First-principles data

r²SCAN gives La4PdPS2 (P2/m) a Pd-site bond length averaged over the 6 nearest neighbours of 3.019 angstrom.
GGA-PBEsol gives TiCo2PdSi4 (Pm) a Pd-site bond length averaged over the 6 nearest neighbours of 2.554 angstrom.